First-principles data

Within HSE06, C substituting for N in RbVN2 in Fd-3m (1 in 16) (remark: doubtful: the cell's symmetry or starting geometry may have kept it from a lower structure) is found to have a substitution energy E_sub of 3.56 eV. Within r²SCAN, KRhS2 in C2/m, #12 is found to have a C44 of 33.97 GPa, a ν_VRH of 0.269, a speed of sound (longitudinal, polycrystalline) of 5.439 km/s, an aggregate shear-wave velocity VS of 3.059 km/s and a θD^el of 371.9 K. A Cu_Pd center (site 3 of 3) in Fe3Co4Pd3 in P3m1, #156 (11.1% Cu doping) was studied in PBEsol, where its density of states within about 0.4 eV of the Fermi energy equals 1.111 states/eV per atom, its DOS spin polarization near EF equals -56.26 % and its maximum site-projected spin moment equals 2.624 μB. Within WC, HfSnS4 in C2/c, #15 is found to have a mh* (harmonic average over directions) of 0.959 mₑ.